Simulation summary

We ran DFT-PBEsol on a neutral Cd vacancy (site 1 of 4) in Cd7S5Se2 [I-4m2] (28-atom cell, from the pure elements) (remark: doubtful) and found that its defect formation energy is 3.8 eV.

When a neutral vacancy on the praseodymium sublattice in tetragonal Cu2PrGe2 [I4/mmm, no. 139] (25-site supercell, all Δμ = 0 relative to the elemental phases) is calculated with DFT-PBEsol, the defect formation energy is 4.1 eV.

We ran PET-MAD-S 1.6 (machine-learned potential) on a neutral vacancy on the zirconium sublattice in trigonal ordered Hf0.75Zr0.25P [P3m1, no. 156] (32-site supercell, all Δμ = 0 relative to the elemental phases) and found that its defect formation energy is 3.4 eV.

When neutral interstitial selenium in rhombohedral La2SeF2Cl2 [R-3m, no. 166] (28-site supercell, all Δμ = 0 relative to the elemental phases) is calculated with r2SCAN+D3(BJ), the defect formation energy is 2.1 eV.

We ran optPBE-vdW on a neutral Ni vacancy in Ti2NiAl [I4/mmm] (32-atom cell, from the pure elements) (remark: doubtful: it includes the strain energy of another functional's geometry) and found that its defect formation energy is 1.2 eV.

When neutral interstitial nitrogen in monoclinic ordered Sc0.5In0.5N [C2/c, no. 15] (32-site supercell, all Δμ = 0 relative to the elemental phases) is calculated with r2SCAN+D3(BJ)-ATM, the defect formation energy is 3.7 eV.

We ran DFT-HSE06 on a neutral vacancy on the yttrium sublattice in orthorhombic CuYSrS3 [Cmcm, no. 63] (36-site supercell, all Δμ = 0 relative to the elemental phases) (remark: doubtful: it includes the strain energy of another functional's geometry) and found that its defect formation energy is 9.8 eV.

When neutral copper in an interstitial position in cubic Cr2MgTe4 [Fd-3m, no. 227] (28-site supercell, all Δμ = 0 relative to the elemental phases) is calculated with r2SCAN+rVV10 (remark: doubtful: it includes the strain energy of another functional's geometry), the defect formation energy is 0.8 eV.